DFT results

compound & space group & system & method & remark & result \\
\hline
gaseous ScHEt2 & - & name: diethylhydridoscandium & r2SCAN-D4//ωB97X-D3(BJ) & not checked against measurements & vertical ionization energy 7.96 eV; adiabatic ionization energy 7.32 eV; adiabatic electron affinity (the anion is rearranged) 0.48 eV; anion vertical detachment energy (the anion is rearranged) 0.86 eV \\
Zn in place of one Al atom 2.7 Å below the Al-terminated γ-TiAl(110) surface & - & indices of the four-atom cell & rev-vdW-DF2 & this method missed its lab check on pure metals & substitution energy (Zn taken from solid Zn, Al returned to solid Al) 0.38 eV; segregation energy (from the like site 5.5 Å deep, negative if this site is favored) -0.01 eV \\
orthorhombic titanium ruthenium germanide TiRuGe & Ima2 & crystal structure from r2SCAN, cell edges c, a, b in order of increasing length & r2SCAN + spin-orbit coupling + Boltzmann transport with a constant mean free path & the same calculation in r2SCAN missed its lab check; so anisotropic that a polycrystal's value can lie far from the mean & ordinary weak-field Hall coefficient at 295 K (negative if electron-like) (field along a) -3.05 ×10⁻¹⁰ m³/C; ordinary weak-field Hall coefficient at 295 K (negative if electron-like) (field along b) 10.4 ×10⁻¹⁰ m³/C; ordinary weak-field Hall coefficient at 295 K (negative if electron-like) (field along c) -12.4 ×10⁻¹⁰ m³/C; ordinary weak-field Hall coefficient at 295 K (negative if electron-like) (averaged over directions) -1.69 ×10⁻¹⁰ m³/C \\
gas-phase DEA pathway of MoO$_2$Cl(NH$_2$) with MoO$_2$Cl⁻ as the ionic fragment and NH$_2$ as the neutral fragment & - & - & ωB97M-V//ωB97X-D3(BJ) & not checked against measurements; a ground state's spin is unsure & thermochemical threshold energy at 0 K 1.28 eV \\
clean Si(001)-2×1, with one Sn atom in the nearest like top site that isn't bonded to the site & - & reaction AsH3(g) → AsH2* + H* (dissociative adsorption) at the two atoms of one dimer (bare Si and bare Si), 2.36 nm² cell & RPBE//r2SCAN+rVV10 & r2SCAN+rVV10 missed its lab check on barriers & transition-state energy (relative to the separated reactants) 0.18 eV; reverse barrier 1.98 eV \\
β-Ga2O3 & C2/m & interstitial Fe, charge +1, 3 unpaired electrons, no free-carrier scattering, 1e20 defects/cm³, averaged over directions & r2SCAN + T-matrix and Boltzmann transport & this method missed its lab check on dopants that give free carriers; the defect's scattering is probably a little low; leaves out scattering by the defect's spin or reorientation; rough, as an atom is too loosely held to be harmonic & lattice thermal conductivity at 300 K (with only the defect's force-constant change, as if it had no mass) 14.3 W/(m K) \\
an isolated pair of neutral Mn and Te atoms & - & lowest electronic state found, head-on collision, by centre-of-mass energy & scalar-relativistic ωB97M-V & not checked against measurements & distance of closest approach (at 1 eV) 1.935 Å; distance of closest approach (at 3 eV) 1.837 Å; distance of closest approach (at 10 eV) 1.646 Å; distance of closest approach (at 30 eV) 1.408 Å; distance of closest approach (at 100 eV) 1.121 Å; distance of closest approach (at 300 eV) 0.865 Å \\
BF$_3$ on an initially clean (110) surface of NiAl & - & adsorbed as the whole molecule, 1.08 per square nanometre & r2SCAN+rVV10 & this method missed its lab check & adsorption energy (negative if bound) -0.36 eV \\
amorphous In-Ga-Zn oxide (In:Ga:Zn = 5:1:6) & - & In atom (bonded to 6 O at 2.13 to 2.26 Å), defect-free, quenched sample 4 & r2SCAN with semicore states & such values missed their lab check, which had only other elements; a learned potential made the glass & quadrupole coupling C_Q of ¹¹⁵In 189 MHz \\
aqueous cleavage of the Sn-O bond of Sn(CH3)(OH)2-OSn(OH)2CH3 (a cluster model of a tin-oxo resist) by Cl⁻ & - & explicit solvation by 3 further H2O, 1 mol dm⁻³ etchant, mechanism in which the metal first coordinates the new ligand & ωB97M-V/SMD//B3LYP-D4 & this method missed its lab check; the metal has fewer neighbors than in many solids, so may react far more easily than its film; the metal may hold too few waters; ωB97M-V's barriers on metals are below measured ones; forms with a further bridge, which can be much lower, were left out & Gibbs energy barrier at 25 °C (largest rise from the reactants or any minimum reached first) 32.3 kJ/mol; log10 of the Eyring rate per bond in s⁻¹ (25 °C, 1 mol/L of etchant) 7.1 \\
Al(CH$_3$)$_3$F adsorbate on Mo(321) & - & - & RPBE//rev-vdW-DF2 & the same calculation in rev-vdW-DF2 missed its lab check; a bond is so stretched that an adsorbate may be little more than its pieces & formation energy (against Al(s), CH4(g), HF(g) and H2(g)) 0.02 eV \\
rutile MgF$_2$ & P4$_2$/mnm & Cl interstitial defect, atoms exchanged with reservoirs of the pure elements & HSE06 hybrid DFT & a lower state may be missing; not checked against measurements & formation energy with Fermi level in mid gap 3.65 eV; most stable charge with Fermi level in mid gap -1 e; formation energy with Fermi level at valence band top (charge +1) 1.69 eV; formation energy with Fermi level at valence band top (charge -1) 8.39 eV \\
gas-phase dissociative electron attachment e⁻ + SbMe2(NCO) → SbMe2 + NCO⁻ & - & - & PBE0-D3(BJ)//ωB97X-D3(BJ) & not checked against measurements & thermochemical threshold energy at 0 K 0.08 eV \\
the gas-phase reaction B(allyl)Me2 → BMe2 + allyl & - & - & a collision-limit estimate on PBE0-D3(BJ) & not checked against measurements & log10 of an upper bound on the high-pressure rate constant in s⁻¹ (200 °C) -19.4; log10 of an upper bound on the high-pressure rate constant in s⁻¹ (300 °C) -12.7; log10 of an upper bound on the high-pressure rate constant in s⁻¹ (400 °C) -8.0 \\
adsorbate-free W(110) surface & - & ordered monolayer of the phosphonic acid C10H6F17O3P (R-PO(OH)2 → RPO3* + H2, R = 1H,1H,2H,2H-perfluorodecyl), grafting density 3.54 molecules/nm², 1 per simulation cell & optB88-vdW on rev-vdW-DF2 geometries & this kind of calculation missed its lab check; such changes were mostly too negative; noisy by about 0.05 eV & change in work function on coating 0.34 eV \\
rutile SnO$_2$ & P4$_2$/mnm & C at the Sn position, uncharged, C shifted off its lattice site, akin to an interstitial next to a vacancy, mean over directions & r2SCAN + T-matrix and Boltzmann transport & this method missed its lab check & lattice thermal conductivity at 300 K (1e17 defects/cm³) 47.1 W/(m K); lattice thermal conductivity at 300 K (1e18 defects/cm³) 46.4 W/(m K); lattice thermal conductivity at 300 K (1e19 defects/cm³) 41.2 W/(m K); lattice thermal conductivity at 300 K (1e20 defects/cm³) 24.0 W/(m K); lattice thermal conductivity at 300 K (1e21 defects/cm³) 8.78 W/(m K) \\
OSG network (SiCOH) of composition Si$_{27}$C$_{18}$O$_{45}$H$_{54}$ with 1.5 silicon atoms per CH3 group & - & reaction Si-CH3 + HCl → Si-Cl + CH4 of one molecule with one Si-CH3 bond, one representative site, d(Si–C) = 1.85 Å, attacked Si bound to 3 O + 1 C, leaving C to 3 H + 1 Si, ∠Si–C–X = 108°, 112°, 113° & transition-state theory on r2SCAN+rVV10 & not checked against measurements; the glass is a bond-switching model; may be several orders of magnitude too high; no tunnelling or back reaction & log10 of the rate constant in s⁻¹ (once the molecule is beside the bond, 25 °C) -21.9; log10 of the rate per bond in s⁻¹ (in equilibrium with the gas at 1 bar, 25 °C) -23.1 \\
the reaction SiH4* + F* → SiH3* + HF* on Si-terminated tetragonal MoSi2(112) & - & - & optB88-vdW//rev-vdW-DF2 & not checked against measurements & reaction energy (each species adsorbed separately) 0.99 eV \\
gas-phase reaction Ge(CH2SiMe3)Cl3 → GeCl3 + CH2SiMe3 & - & - & a collision-limit estimate on ωB97M(2)//PBE0-D3(BJ) & not checked against measurements & log10 of an upper bound on the high-pressure rate constant in s⁻¹ (200 °C) -17.6; log10 of an upper bound on the high-pressure rate constant in s⁻¹ (300 °C) -10.9; log10 of an upper bound on the high-pressure rate constant in s⁻¹ (400 °C) -6.2 \\
gaseous Ir(iPr-amd)(CO)2 & - & name: dicarbonyl(N,N'-diisopropylacetamidinato)iridium & binary-encounter-Bethe (BEB) theory on Hartree-Fock orbitals with an ωB97M-V threshold & not checked against measurements; Hartree-Fock's electronic state may differ from DFT's & total electron-impact ionization cross section at 50 eV 31.5 Å²; total electron-impact ionization cross section at 70 eV 34.1 Å²; total electron-impact ionization cross section at 100 eV 33.8 Å²; total electron-impact ionization cross section at 200 eV 27.6 Å²; total electron-impact ionization cross section at 500 eV 16.5 Å²; total electron-impact ionization cross section at 1000 eV 10.1 Å² \\
inward diffusion of F at the Al/Sc-terminated Al3Sc(111) surface & - & 1.1 F atoms/nm², from its most stable site up to 2.15 Å deep to that 2.15 to 4.3 Å deep & rev-vdW-DF2 & not checked against measurements & overall barrier (without zero-point energy) 0.43 eV; zero-point correction to the barrier 0 eV; rate prefactor (300 °C) 2.4e+12 s⁻¹ \\
Si$_{36}$N$_{22}$C$_{28}$H$_{54}$ model of a-SiCN:H at 39 at% H & - & reaction Si-CH3 + CH3OH → Si-OCH3 + CH4 of one molecule with one Si-CH3 bond, one representative site, d(Si–C) = 1.86 Å, attacked Si bound to 3 N + 1 C, leaving C to 3 H + 1 Si, ∠Si–C–X = 109°, 112°, 113° & r2SCAN+rVV10 & the glass is a bond-switching model & zero-point correction to the energy of the molecule beside the bond before it reacts (relative to the free gas and the empty glass) 0.03 eV; zero-point correction to the transition-state energy (relative to the free gas and the empty glass) -0.07 eV; zero-point correction to the reaction energy (from the free gas and the empty glass, with the by-product removed to the gas) -0.03 eV \\
clean Ge(001)-2×1, strained by −3.0% in its plane & - & reaction SiH2Cl2(g) → SiHCl2* + H* (dissociative adsorption) at the two atoms of one dimer (bare Ge and bare Ge), 2.41 nm² cell & r2SCAN+rVV10 & this method missed its lab check on barriers & activation barrier (from the adsorbed state) 0.58 eV; transition-state energy (relative to the separated reactants) 0.14 eV; reverse barrier 1.90 eV; overall barrier (largest rise from any state to a later one) 0.58 eV \\
amorphous Al2O3 with 7.2 OH per nm² & - & reaction OH* + BuPO3H2 → O2P(OH)Bu* + H2O (BuPO3H2 = butylphosphonic acid), 1.11 nm² cell, gas at 10 Pa & transition-state theory on r2SCAN+rVV10 & this method missed its lab check on sticking probabilities; no saddle was found; one patch of a glass that a learned potential made; other bonds change too; the path is probably at a poor site; the slab has a lower form; with estimated vibrations & log10 of the net rate per site in s⁻¹, ignoring competing reactions (150 °C) -8.0; log10 of the net rate per site in s⁻¹, ignoring competing reactions (250 °C) -3.1; log10 of the net rate per site in s⁻¹, ignoring competing reactions (350 °C) 0.1; log10 of the net rate per site in s⁻¹, ignoring competing reactions (450 °C) 2.2 \\
free-standing (101) slab of polar orthorhombic (Pca21) Hf$_{0.5}$Zr$_{0.5}$O$_2$ with 8 cation layers & - & polar axis c, Hf and Zr in alternate planes, in-plane lattice relaxed, with areas as cut, with 1 × (OH⁻ added on the positive face and H⁺ added on the negative face) per 37 Å² cell & one-shot HSE06 on r2SCAN+rVV10 orbitals and geometries & not checked against measurements; rough, as the bare film leaves this phase & energy change from the bare film (per pair of charges put on the faces, taking up H2O, negative if favorable) 0.279 eV \\
reaction Si(CH$_3$)$_3$-OSi(OH)$_3$ + OH⁻ (aqueous Si–O cleavage, cluster model for silylated oxides or low-k films) & - & 3 extra explicit H2O, [etchant] = 1 M, associative pathway & LC-ωPBE-D3(BJ)/SMD//B3LYP-D4 & this method missed its lab check & Gibbs energy barrier at 25 °C (largest rise from the reactants or any minimum reached first) 84.3 kJ/mol; log10 of the Eyring rate per bond in s⁻¹ (25 °C, 1 mol/L of etchant) -2.0 \\
cyclo[C(CHCH$_2$)CHCHCHCH](ads) → cyclo[C(CCH$_2$)CHCHCHCH](ads) + H(ads) on the mixed Ru/Si-terminated (110) surface of CsCl-structured RuSi & - & - & optB88-vdW//rev-vdW-DF2 & the same calculation in rev-vdW-DF2 missed its lab check; the barrier may be too low, as DFT didn't follow the whole path & activation barrier from the adsorbed reactant 1.44 eV \\
amorphous In-Ga-Zn oxide (In:Ga:Zn = 3:1:2) & - & Zn atom (bonded to 5 O; 2.65 Å from the defect) at an O vacancy holding two H (charge +2; as one H on metal and a hydroxyl; the missing O was bonded to 2 In and 1 Ga; nearest metals In at 2.1 Å, In at 2.4 Å, Ga at 2.4 Å, Ga at 3.2 Å and Zn at 3.5 Å) & r2SCAN meta-GGA & not checked against measurements; a learned potential made the glass; without the cell's charged background, about 0.2 eV higher per unit of positive charge; with the core hole its sign may differ & initial-state Zn 1s binding-energy shift (relative to its element's mean in the defect-free film) 0.20 eV; initial-state Zn 1s binding-energy shift (relative to the same atom without the defect) 0.17 eV \\
Y_S point defect in suspended monolayer 2H-MoS$_2$ & - & - & rev-vdW-DF2 & a lower bound, as the guest's own compounds aren't counted; not checked against measurements & formation energy when neutral (Mo-rich, with Y from hcp Y) 0.02 eV; formation energy when neutral (S-rich, with Y from hcp Y) 1.36 eV \\
a-In–Ga–Zn–O with cation ratio In:Ga:Zn = 1:1:4 & - & Zn atom (bonded to 4 O; 3.37 Å from the defect) at an O vacancy holding two H (charge 0; as two H on metals; the missing O was bonded to 4 Zn; nearest metals Zn at 1.9 Å, Zn at 2.0 Å, Zn at 2.1 Å, Zn at 2.1 Å and Zn at 3.7 Å) & r2SCAN meta-GGA & such values missed their lab check; a learned potential made the glass; includes a lasting rearrangement of the glass & quadrupole coupling C_Q of ⁶⁷Zn -18.0 MHz; field-gradient asymmetry η 0.67 \\
ZnInGaO4 & R3m & ordered model, averaged over directions & HSE06 (partly with r2SCAN force constants) + Boltzmann transport (3- and 4-phonon and isotope scattering) & not checked against measurements; the real, disordered material conducts heat much less well & lattice thermal conductivity at 300 K (free paths limited by boundaries to 20 nm) 5.90 W/(m K); lattice thermal conductivity at 300 K (free paths limited by boundaries to 100 nm) 10.8 W/(m K); lattice thermal conductivity at 300 K (free paths limited by boundaries to 1000 nm) 18.3 W/(m K) \\
Al2Lu & Fd-3m & 0.2 at.% excess Al & RPBE + transition-state theory with r2SCAN vibrations & the same calculation in r2SCAN missed its lab check on diffusion in compounds; a lower path may exist & Arrhenius activation energy at 300 °C of the net-transport (not tracer) diffusivity of Al 2.47 eV; log10 of the net-transport (not tracer) diffusivity of Al in cm²/s at 100 °C -32.9; log10 of the net-transport (not tracer) diffusivity of Al in cm²/s at 300 °C -22.9; log10 of the net-transport (not tracer) diffusivity of Al in cm²/s at 400 °C -19.5 \\